DFT results

iron cobalt aluminum carbide (FeCo2AlC) (P2/m, monoclinic), Mo_Fe, substituted fraction x = 1/6; r2SCAN meta-GGA; D(E) averaged from about 0.4 eV below to about 0.4 eV above E_F: 0.608 states/eV per atom; degree of spin polarisation around E_F: -33.59 %; total spin moment per cell: 20.55 Bohr magnetons; largest local magnetic moment (spin contribution): 2.126 Bohr magnetons
zirconium chromium boride (ZrCrB) (P4/nmm, tetragonal), B_i^0, calculated in a cell of 24 atoms; LAK; D(E) averaged from about 0.4 eV below to about 0.4 eV above E_F: 0.429 states/eV per atom
ordered Nb3In0.25Al0.75 (Pmmm, orthorhombic), V_Nb^0 (site 4 of 5), calculated in a cell of 32 atoms; r2SCAN meta-GGA; D(E) averaged from about 0.4 eV below to about 0.4 eV above E_F: 1.058 states/eV per atom
cobalt hafnium silicide (Co2HfSi2) (I4/mmm, tetragonal), Cu_Si, substituted fraction x = 1/10; AM05; D(E) averaged from about 0.4 eV below to about 0.4 eV above E_F: 0.597 states/eV per atom
A15 chromium, Y_Cr (12-fold site), substituted fraction x = 1/32; AM05; D(E) averaged from about 0.4 eV below to about 0.4 eV above E_F: 1.000 states/eV per atom
Ga4Al4N5As3 (Cm, monoclinic), V_Ga^0 (next to 2 N), calculated in a cell of 32 atoms; mBEEF; D(E) averaged from about 0.4 eV below to about 0.4 eV above E_F: 0.146 states/eV per atom
Co-Pd-Ni compound CoPdNi3 (Imm2, orthorhombic); BEEF-vdW; D(E) averaged from about 0.4 eV below to about 0.4 eV above E_F: 1.300 states/eV per atom; degree of spin polarisation around E_F: -71.37 %; largest local magnetic moment (spin contribution): 1.819 Bohr magnetons
YCuSi (P4/nmm); optPBE-vdW; D(E) averaged from about 0.4 eV below to about 0.4 eV above E_F: 0.386 states/eV per atom
HfZrCS (P-3m1), Br substituting for S, 1 in 8; r2SCAN meta-GGA; D(E) averaged from about 0.4 eV below to about 0.4 eV above E_F: 0.248 states/eV per atom
magnesium titanium tantalum nitride (Mg3TiTa3N8) (R-3m, rhombohedral); DFT-LDA; D(E) averaged from about 0.4 eV below to about 0.4 eV above E_F: 0.168 states/eV per atom
barium indium nitride (Ba9In4N) (P-1, triclinic); HSE06 hybrid DFT; D(E) averaged from about 0.4 eV below to about 0.4 eV above E_F: 0.875 states/eV per atom
Rh-Ag-Zn compound Rh2AgZn3 (P4/mmm, tetragonal), V_Rh^0, calculated in a cell of 24 atoms; r2SCAN meta-GGA; D(E) averaged from about 0.4 eV below to about 0.4 eV above E_F: 0.287 states/eV per atom
γ-MoC (P-6m2), Ge substituting for Mo, 1 in 18; HSE06 hybrid DFT; D(E) averaged from about 0.4 eV below to about 0.4 eV above E_F: 0.205 states/eV per atom
Sr-In-Ga compound SrIn6Ga2 (P4/mmm, tetragonal), Pb_Ga, substituted fraction x = 1/8; HSE06 hybrid DFT (remark: doubtful); D(E) averaged from about 0.4 eV below to about 0.4 eV above E_F: 0.373 states/eV per atom
cobalt gallium germanide (Co2Ga2Ge) (P-3m1, trigonal), Si_Ga, substituted fraction x = 1/12; DFT (PBEsol); D(E) averaged from about 0.4 eV below to about 0.4 eV above E_F: 0.594 states/eV per atom
Co-Al-W compound Co16Al15W (Fm-3m, cubic); r²SCAN+rVV10; D(E) averaged from about 0.4 eV below to about 0.4 eV above E_F: 0.419 states/eV per atom; degree of spin polarisation around E_F: 50.73 %; largest local magnetic moment (spin contribution): 0.550 Bohr magnetons